* low-cristobalite SiO₂(101) carrying 4.9 single silanol (≡Si–OH) sites per nm², etch step (*NH)(*O)2SiF + HF(g) + NH3(g) → (*NH)(*O)SiF2 + *OH + NH3(g) (HF breaking the Si-O back bond, with NH3 as the proton's relay; NH in place of one of the site's O neighbours), 1.63 nm² cell: HSE06-D3(BJ)//r2SCAN+rVV10 (remark: r2SCAN+rVV10 missed its lab check on barriers; a barrierless path may exist; a better way to the gas may need less; a lower adsorbed state, with the proton already passed, may exist; the saddle may be that of another motion) overall energy barrier (largest increase from any state to a subsequent one, including desorption) 1.68 eV
* aminated m-HfO₂(001) with 3.8 bridging NH₂ and 3.8 bridging OH per nm², etch step *Hf + *NH2 + HCl(g) + H2O(g) → *Hf-Cl + H2O(g) + NH3(g) (HCl turning NH2 into NH3, with H2O as the proton's relay), 1.06 nm² cell: r2SCAN+rVV10 (remark: not checked against measurements; a barrierless path may exist; a better way to the gas may need less; a lower path may exist; the barrier may be largely the molecule's release from another site; the surface is metastable, as it has a lower form) overall barrier including desorption (largest rise from any state to a later one) 1.65 eV
* Cl-covered Si(001)-2×1, reaction SiH4(g) + Cl* → SiH3* + HCl(g) (exchange with a surface group; the two bonds swap partners) at a surface Si atom, 2.36 nm² cell: r2SCAN+rVV10 (remark: not checked against measurements; includes a rearrangement after desorption; other bonds change too) overall energy barrier including desorption (largest rise from any state to a later one) 1.89 eV
* Si₀.₅Ge₀.₅(100)-(2×1) surface, each dimer atom capped by one H, etch step (*Si)GeH3 + H(g) → *Si• + GeH4(g) (H• breaking the last Ge-Si back bond, from the Ge side; once the site has reacted with 2 H2), at a site where one Ge atom starts bonded to H at 1.53, H at 1.53, H at 1.54, Si at 2.39 Å, 1.22 nm² cell: RPBE//r2SCAN+rVV10 (remark: r2SCAN+rVV10 missed its lab check on barriers; no saddle was found; one random arrangement of the alloy; semilocal DFT tends to lower or remove radicals' barriers) overall barrier including desorption (largest rise from any state to a later one) 0.00 eV
* Ru(0001) at a terrace loading of 4.0 F/nm², etch step *RuOF2 + *F → RuOF3(g) (the Ru is an adatom, and takes F from the terrace), 1.01 nm² cell: RPBE//r2SCAN+rVV10 (remark: not checked against measurements; other bonds change too; the open-shell product is less sure) overall barrier including desorption (largest rise from any state to a later one) 2.92 eV
* inward migration of atomic nitrogen at the (110) surface of molybdenum, 1.8 N atoms/nm², from its most stable site up to 2.15 Å deep to that 2.15 to 4.3 Å deep: rev-vdW-DF2 overall activation barrier E_a (not ZPE-corrected) 1.54 eV, ZPE correction to the activation energy -0.01 eV, frequency prefactor evaluated at 300 °C 5.8e+12 s⁻¹